According to LC-ωPBE-D3(BJ)/SMD//B3LYP-D4, the Ge–O scission reaction between H3PO4 and a water-solvated germanium silicate cluster (GeF3-OSi(OH)3) (3 additional explicit H₂O, etchant at 1 mol L⁻¹, alternative pathway (associative) rather than the lowest found) (remark: this method missed its lab check; rough, as a constrained structure stands in for a saddle) has a maximum Gibbs energy rise from the reactants or any minimum to a later transition state at 25 °C of 55.0 kJ mol⁻¹.
At the r2SCAN+rVV10 + harmonic transition-state theory on rescaled r2SCAN geometries and vibrations level, diffusion of interstitial S in tungsten (W) [Pm-3n] (H2S and H2 partial pressures of 1 bar each, dilute-solution approximation, compound formation neglected) (remark: not checked against measurements) shows a log₁₀[Φ/(atoms m⁻¹ s⁻¹)] at 100 °C of -46.8, a log₁₀[Φ/(atoms m⁻¹ s⁻¹)] at 400 °C of -17.2 and a log₁₀[Φ/(atoms m⁻¹ s⁻¹)] at 800 °C of -3.3.
According to HSE06 (relaxed in HSE06) + transition-state theory with r2SCAN prefactors, amorphous indium hafnium oxide (In:Hf = 5:1 in atomic ratio) with interstitial hydrogen (average over samples) (remark: a learned potential made the glass; the activation energy is too high, to judge by measurements on In-Ga-Zn oxides) has a log₁₀(D / cm² s⁻¹) at 100 °C for EF = E_CBM, including trapping at q = -1 of -18.0, a log₁₀(D / cm² s⁻¹) at 200 °C for EF = E_CBM, including trapping at q = -1 of -14.4, a log₁₀(D / cm² s⁻¹) at 300 °C for EF = E_CBM, including trapping at q = -1 of -12.1 and a log₁₀(D / cm² s⁻¹) at 400 °C for EF = E_CBM, including trapping at q = -1 of -10.5.
According to r2SCAN, decohesion at a (100) layer of fluorine atoms substituting for nitrogen in titanium nitride (TiN) [Fm-3m] (2.79 F/nm² (1 per 4 in-plane primitive cells), charge-neutral cell, cleaved between planes 2.12 Å apart, Ti and N in the outermost layer of both faces) has a rigid-body separation energy E_sep at a crack opening of 0.25 Å of 0.433 J/m^2, a rigid-body separation energy E_sep at a crack opening of 0.38 Å of 0.804 J/m^2, a rigid-body separation energy E_sep at a crack opening of 0.45 Å of 1.009 J/m^2, a rigid-body separation energy E_sep at a crack opening of 0.65 Å of 1.554 J/m^2, a rigid-body separation energy E_sep at a crack opening of 0.9 Å of 2.078 J/m^2 and a rigid-body separation energy E_sep at a crack opening of 1.4 Å of 2.686 J/m^2.
At the HISS level, the Zn-Ge pair (ZnSi–GeSi) in c-silicon (N↑ − N↓ equivalent to 2 μB at q = 0 and 1 μB at q = -1) (remark: the spin is unsure; such values missed their lab check) shows a reorganisation energy λ for q = 0, starting at the q = -1 equilibrium geometry of 0.16 eV, a Huang–Rhys factor in charge state 0, starting from the geometry of charge state -1 of 6.4, an effective vibrational energy ħΩ of the charge 0 state along the 0/-1 configuration coordinate of 24 meV, a reorganisation energy λ for q = -1, starting at the q = 0 equilibrium geometry of 0.18 eV, a Huang–Rhys factor in charge state -1, starting from the geometry of charge state 0 of 6.3 and an effective vibrational energy ħΩ of the charge -1 state along the 0/-1 configuration coordinate of 29 meV.
According to PBEsol, cobalt (Co) [P63/mmc] (sheared along [1-100] on (0001), cell otherwise free to relax) has a G (small strain) of 113 GPa.
At the HSE06 level, polar orthorhombic (Pca21) ZrO2 with Ca on 6.25% of the cation sites and Ta on 12.5% of the cation sites (stress-free, one quasi-random Zr26Ta4Ca2O64 cell) (remark: not checked against measurements) shows an a-axis lattice parameter of 5.269 Å, a b-axis lattice parameter of 5.049 Å and a lattice constant c of 5.095 Å.
At the PBE0-D3(BJ)//ωB97X-D3(BJ) level, the gas-phase abstraction Sc(acac)3 + OH → Sc(CH3C(O)CHC(CH2)O)(acac)2 + H2O (acac: acetylacetonate) (remark: the same calculation in ωB97M-V missed its lab check on transition metals' reaction enthalpies) shows a ΔrH(298 K) of -99.2 kJ mol⁻¹.
At the r2SCAN+rVV10//rev-vdW-DF2 level, the reaction Hf(NH2)Cp2Cl2* → HfCp2(NH)Cl2* + H* on Hf/N-terminated HfN(100) (remark: this method puts whole depositions too far uphill; an adsorbate's ring lies on the surface, and has nearly left its metal) shows an energy of reaction with all species adsorbed separately of 0.07 eV.
At the r2SCAN+rVV10//rev-vdW-DF2 level, the surface dissociation step SiF2I2* + * → SiF2I* + I* on Si/Ti-terminated Ti5Si3(0001) (remark: not checked against measurements; run without spin, with rev-vdW-DF2's change with spin added; the program warned about an electronic state; an adsorbate has partly split) shows an energy of reaction with all species adsorbed separately of -2.05 eV.
According to PBEsol on r2SCAN+rVV10 geometries, a vacuum-separated ZrO2 (001) slab containing 6 cation planes and constructed from the non-centrosymmetric orthorhombic structure (space group Pca2_1) (polarization along c, 1 Cl⁻ adsorbed on the positive surface and 1 H⁺ on the negative surface per 27 Å² cell) (remark: not checked against measurements; rough, as the bare film leaves this phase) has a HCl adsorption energy per pair of charges placed on the faces, relative to the clean slab (negative if exothermic) of -1.076 eV.
According to PBE0-D3(BJ)//ωB97X-D3(BJ), the gas-phase protolysis WH2Cp2 + PH3 → WH2(PH2)Cp + CpH (remark: the same calculation in ωB97M-V missed its lab check on activation energies) has a ΔHTS (298 K, singlet, step 1 of 2, vs. separated reactants) of 155.6 kJ mol⁻¹.